full-Heusler Ba2AuSb; r2SCAN+rVV10; incompressibility: 37 GPa
hexagonal SrAu2 (#191); r²SCAN; incompressibility: 59 GPa